First-principles data

We ran transition-state theory on optB88-vdW//r2SCAN+rVV10 (no better than guessing on published processes) on the initial uptake of MoO2Cl2 after the inhibitor butanal (100 Pa; a full layer wherever it stays) on bare C54-TiSi2(001) versus amorphous HfO2 with 6.7 OH per nm² (precursor at 10 Pa) (remark: r2SCAN+rVV10 missed its lab check on sticking probabilities; first steps on ideal surfaces, not a film's selectivity; one patch of a glass that a learned potential made; the slab has a lower form; this approach missed its lab check on selectivity; uptake on HfO2 is rough) and found that its log10 of the uptake rate on TiSi2(001) over that on HfO2 (250 °C) is 0.0.